{"formula": "(3NH2 + NH3)/AlN(0001) with one adsorbate on each top-layer Al", "case": "Xe atom (no bond to the surface) of reacted XeF2 (split into Xe (with no bond to the surface), F (with no bond to the surface) and F (on Al)), at a coverage of 1.00/nm²", "xc": "PBEsol ΔSCF on r2SCAN+rVV10 geometries", "remark": "its lab check passed, but had no case like this; the slab has an unscreened polarization field; the slab's own field lowers the top's lines by roughly 0.55 eV against the substrate's; other products may be lower", "Xe 3d5/2 binding energy (referenced to the vacuum level of the adsorbate-free surface, calibrated to one measured line) [eV]": 674.65}
{"formula": "clean Rh(111)", "case": "Xe atom (bonded to Rh of the surface) of reacted XeF2 (split into Xe (on Rh) and 2 × F (on Rh)), at a coverage of 1.01/nm²", "xc": "r2SCAN ΔSCF on r2SCAN+rVV10 geometries", "remark": "its lab check passed, but had no case like this; other products may be lower", "Xe 3d5/2 BE (vs. EF, one-point calibration to experiment) [eV]": 669.86}
{"formula": "clean Ge(100)-p(2×2) with buckled dimers", "case": "Xe atom (no bond to the surface) of reacted XeF2 (split into Xe (with no bond to the surface) and 2 × F (on Ge)), at a coverage of 0.78/nm²", "xc": "HSE06 ΔSCF on r2SCAN+rVV10 geometries", "remark": "its lab check passed, but had no case like this; other products may be lower", "Xe 3d5/2 binding energy (referenced to the vacuum level of the adsorbate-free surface, calibrated to one measured line) [eV]": 675.17}
{"formula": "gaseous xenon difluoride (XeF2)", "case": "Xe atom (bonded to 2 F), isolated molecule", "xc": "RPBE ΔSCF on r2SCAN+rVV10 geometries", "remark": "its lab check passed, but lacked some of these elements", "binding energy Eb of the xenon 3d5/2 level with respect to the vacuum level on a scale anchored to one measured peak [eV]": 679.47}